Simulation summary

r2SCAN+D4 run on HfTeSe in No. 156, (0001)-oriented surface finished: surface energy = 0.1 J/m2
r2SCAN+rVV10 run on Tl2CdSnS4 in I-42m, (110) surface finished: surface energy = 0.3 J/m2
r2SCAN meta-GGA run on Ta8Sn in No. 139, (100)-oriented surface finished: surface energy = 2.4 J/m2
r2SCAN meta-GGA run on hcp Sc in P63/mmc, (20-23) surface finished: surface energy = 1.3 J/m2
r2SCAN+rVV10 run on Y4CuTe3 in No. 166, (01-15)-oriented surface finished: surface energy = 0.8 J/m2
r2SCAN+U run on rhodonite (MnSiO3), (01-1)-oriented surface finished: surface energy = 0.7 J/m2
r2SCAN+rVV10 run on Bi2TeS5 in Pmmn, (100) surface finished: surface energy = 0.3 J/m2
r2SCAN meta-GGA run on Al2SiS in I-42d, (102) surface finished: surface energy = 0.9 J/m2
r2SCAN meta-GGA run on Dy3Co3Cu in Cmcm, (001) surface finished: surface energy = 1.5 J/m2
r2SCAN+rVV10 run on MgCdSe2 in No. 115, (112)-oriented surface finished: surface energy = 0.6 J/m2
r2SCAN+rVV10 run on Na2CdS2 in Ibam, (321) surface finished: surface energy = 0.5 J/m2
r2SCAN meta-GGA run on TaNbV2Ni2 in No. 38, (102)-oriented surface, without spin polarization finished: surface energy = 2.9 J/m2
r2SCAN meta-GGA run on Cu9Au2Ge in No. 123, (100)-oriented surface finished: surface energy = 1.5 J/m2
r2SCAN meta-GGA run on ScIr3B2 in P6/mmm, (21-30) surface finished: surface energy = 2.3 J/m2
r2SCAN+D4 run on La3AlC3 in Pmma, (100) surface finished: surface energy = 1.3 J/m2
r2SCAN meta-GGA run on Ti12Sn3O30(NO2) in C2, (100) surface finished: surface energy = 1.5 J/m2
r2SCAN+rVV10 run on InI2Br in P1, (1-20) surface finished: surface energy = 0.2 J/m2
r2SCAN meta-GGA run on YTa3N6 in No. 26, (001)-oriented surface finished: surface energy = 1.3 J/m2
DFT (PBEsol) run on YSc2Mg2 in No. 63, (011)-oriented surface finished: surface energy = 1.2 J/m2
r2SCAN meta-GGA run on AcB6 in Pm-3m, (110) surface finished: surface energy = 1.9 J/m2
r2SCAN meta-GGA run on Zr2SiN in No. 194, (10-10)-oriented surface finished: surface energy = 1.4 J/m2
r2SCAN meta-GGA run on Mg6Ni in No. 2, (010)-oriented surface, without spin polarization finished: surface energy = 0.8 J/m2
r2SCAN+rVV10 run on Hf2Zr2O in No. 123, (100)-oriented surface finished: surface energy = 1.9 J/m2
r2SCAN meta-GGA run on Nb6C5 in No. 47, (310)-oriented surface finished: surface energy = 1.9 J/m2